First-principles data

Crystal & Space group & Case & measured & Method & Result \\
\hline
ThRhPdH & P-6m2 & - & - & DFT-r2SCAN & total magnetic moment per atom 0.00 μ_B/atom \\
LiY2Pd2 & P4/mbm & - & - & a learned potential, Reuss's bound at 300 K, on a structure that the potential relaxed and DFT didn't & Reuss bulk modulus at room temperature from a machine-learning interatomic potential 69.3 GPa \\
Cs2NaBP2 & C2/m & - & - & DD-r²SCANH with spin-orbit coupling & computed E$_g$ 3.16 eV \\
TlYS2 & R-3m & - & - & DFT-r2SCAN & static k value 23.1 \\
HgSb$_4$Se$_7$ & C2/m, no. 12 & - & - & r²SCAN+rVV10 & average volume per atom 27.4 Å³/atom \\
delafossite silver ferrite & R$\bar{3}$m, no. 166 & - & - & r²SCAN, averaged at 300 K & mean hole effective mass m$_h$* 1.76 m_e \\
Cs2RbCuS2 & C2/c & - & - & r²SCAN+rVV10 & heat of formation -1.09 eV per atom \\
thallium selenide Tl$_7$Se$_8$ & Fm$\bar{3}$m, no. 225 & - & - & isotropic Eliashberg theory in r²SCAN & isotropic Migdal–Eliashberg critical temperature 4.7 K \\
lithium magnesium oxide Li$_6$MgO$_4$ & P4$_2$/nmc, no. 137 & temperature: 300, bands: hse06, carriers: holes, doping: 19 & - & strained cells' levels (r²SCAN, without spin-orbit coupling) & hole deformation potential 2.9 eV \\
cesium mercury scandium chloride CsHg$_2$ScCl$_6$ & Cm, no. 8 & - & - & r²SCAN+rVV10 & computed smallest valence-to-conduction band separation at the same k-point 2.59 eV \\
LaRhP & I41md & - & superconducting temperature = 2.5 K & anisotropic Eliashberg theory in PBEsol & critical temperature within the anisotropic Migdal–Eliashberg formalism 3.0 K \\
titanium iridium boride TiIr$_3$B & Pm$\bar{3}$m, no. 221 & - & - & DFT-r2SCAN & solar absorptance of a flat surface 46 %; localized surface plasmon resonance quality factor −ε$_1$/ε$_2$ at 633 nm 0.00; R at 633 nm 52 %; light transmittance τ$_v$ of a layer of thickness 10 nm under daylight illumination 14 %; polarization contrast in reflectance at 633 nm 0 points; ⟨ε$_2$^inter⟩ (λ = 800–2500 nm) 28.8 \\
NASICON-type silver titanium phosphate & - & - & - & r²SCAN+rVV10 & average volume per atom 12.8 Å³/atom \\
sodium peroxide & Cmce, no. 64 & - & - & DFT-r2SCAN & ε$_{inf}$ 2.32 \\
protactinium hydride PaH$_2$ & Fm$\bar{3}$m, no. 225 & - & - & DFT-r2SCAN & average volume per atom 12.7 Å³/atom \\
hafnium palladium arsenide HfPdAs & P$\bar{6}$2m, no. 189 & - & - & DFT-r2SCAN & heat of formation -0.83 eV per atom \\